{"formula": "gaseous CrS3", "case": "name: chromium trisulfide", "xc": "ωB97M-V//ωB97X-D3(BJ)", "remark": "spin-contaminated", "S 3p contribution to the orbital occupied by the extra electron at the optimized anion geometry [%]": 100, "√⟨r²⟩ of the excess-electron orbital at the anion's equilibrium structure [angstrom]": 2.4}